Simulation summary

Ti2Mo2Se5Te3 (space group P3m1), +2% biaxial strain in the (0001) plane
functional: SCAN
average DOS within approximately ±0.4 eV of the Fermi level: 0.306 states/eV per atom

GeC2N4 (space group Pn-3m), on the lattice of SiC2N4
functional: HSE06
calculated Eg: 5.64 eV

AlBN₂ (space group P3m1, trigonal), pressure: 5 GPa
functional: PBEsol
calculated Eg (direct): 5.167 eV

ZnIn4N4S (space group R3m), -2% biaxial strain in the (0001) plane
functional: PET-OMAD-S (machine-learned potential)
elastic strain energy: 9.819 meV/atom
avg. in-plane stress (+ = tension): -4.933 GPa

Zn₂Pb₃S₂Te₃ (space group Cm, monoclinic)
functional: r2SCAN
ΔHf: -0.50 eV atom⁻¹

AlNi₂Mo (space group P4/mmm, tetragonal)
functional: LDA
ΔHf: -0.36 eV atom⁻¹

Al₄P₂AsSb (space group Pmm2, orthorhombic), pressure: 2 GPa
functional: HSE06
calculated Eg: 1.05 eV

IrSiS (space group P2₁/c, monoclinic)
functional: PBEsol
bulk modulus B: 176 GPa